Sc₂HfP₂ in P4/mbm | r2SCAN | average volume per atom 17.9 Å³/atom